Simulation summary

(110) zinc blende GaBi surface, 6.7 Å film by DFT-PBE (remark: doubtful) -> work function 4.18 eV